DFT results

- monoclinic Sn₂SiSe₃S (Cm), Cm ordering, 33% unlike pairs: LDA (remark: doubtful: it includes the strain energy of another functional's geometry) relative energy taking the Cm atomic ordering with 56% unlike-species pairs as zero -7.255 meV atom⁻¹